Simulation summary

[r2SCAN] bixbyite scandium sesquioxide, zirconium-aluminum pair (Zr_{Sc}–Al_{Sc}), q = 0, point group C1: average Al–O bond length over 5 bonds to the defect Al = 1.955 Å, total spin moment m_spin = 1 Bohr magnetons